First-principles data

formula & symmetry & case & functional & remark & result & observed \\
\hline
Ta2ScLaO8 & C222, no. 21 & - & AM05 & doubtful: the cell and its end members may not have kept one structure & ΔH_mix relative to ScTaO4 (I-4m2) and LaTaO4 (I-4m2) 9.383 meV/atom & - \\
In4P2AsSb & R3m, no. 160 & neutral phosphorus monovacancy (VP) (site 2 of 2), 32-atom cell & PBEsol & doubtful: the moment doesn't fit the electron count, so bands are partly filled on this k-mesh & cell spin magnetic moment 0.556 μ_B; highest spin magnetic moment among all atomic sites 0.064 μ_B & - \\
(11-20)-oriented Mg3HgS2Te2 surface & P3m1, no. 156 & 6.5 Å film & WC & - & E_vac − E_CBM 3.49 eV & - \\
CrKO2 & C2/m, no. 12 & neutral hydrogen interstitial (H(i)), 32-atom cell & r²SCAN & - & displacement d_max of the most displaced host atom 0.443 Å & - \\
(100)-oriented PdCs2I6 surface & I4/mmm, no. 139 & 17.7 Å film & LDA & - & ionization energy 6.06 eV & - \\
RbAuI3 & C2/m & (100) surface, 5.9 Å film & PBEsol & - & ionization energy 4.90 eV & - \\
Sb2S3 & P-3m1, no. 164 & sheet, 2 layers & PET-OMat-S+D3(BJ) (machine-learned potential) & - & cleavage energy 0.29 J/m² & - \\
AlAsN2O & Cc & - & PBE0 & - & calculated max. energy gap near EF 5.576 eV; calculated energy separation between the highest filled and lowest empty states 5.576 eV & - \\
Ga3InSe2S2 & P3m1, no. 156 & neutral gallium antisite on the indium site (GaIn), 32-atom cell, from the pure elements & PBE+D3(BJ) & - & formation enthalpy -0.30 eV & - \\
TiLi2O3 & Immm, no. 71 & neutral titanium monovacancy (VTi), 30-atom cell, from the pure elements & PBEsol & - & formation enthalpy 14.78 eV & - \\
ZnMgO2 & P3m1, no. 156 & - & PBEsol & - & calculated max. energy gap near EF 1.647 eV; calculated energy separation between the highest filled and lowest empty states 1.647 eV & Mg0.5Zn0.5O (alloy): band gap = 4.5 eV (film) \\
GaInN2 & P-4m2, no. 115 & neutral gallium monovacancy (VGa), 32-atom cell, from the pure elements & MACE-MPA-0 (machine-learned potential) & - & formation enthalpy 5.95 eV & - \\
InBiGaAlSb4 & I-4 & (100) surface, 9.6 Å film & PBEsol & doubtful: the cell's symmetry or starting geometry may have kept it from a lower structure & E_surf 0.43 J/m² & - \\
Bi2ScSbTe6 & Cm, no. 8 & sheet, 2 layers & PBE+D3(BJ) & - & cleavage energy 0.47 J/m² & - \\
KFe2As2 & I4/mmm & (101) surface, 3.6 Å film & PBE & - & electronic DOS in a window of about ±0.2 eV centered on the Fermi energy 0.648 states/eV per atom; spin polarization near the Fermi level -76.14 %; highest spin magnetic moment among all atomic sites 2.154 μ_B & - \\
NaInSe2 & R-3m & (11-20) surface, 4.0 Å film & vdW-DF & - & E_vac − E_CBM 3.30 eV & - \\